Formula; System; Method; Shortest bond length C-H [Å]; Longest bond length C-H [Å]; Height above the adsorbate-free surface's top heavy atom [Å]
α-quartz SiO2(10-10) with 7.6 vicinal silanols per nm²; "C atom (bonded to 3 H and Al; C-Al 1.96 Å) of intact adsorbed AlMe2Cl, coverage 0.76 per nm²"; r2SCAN+rVV10; 1.09; 1.10; 1.9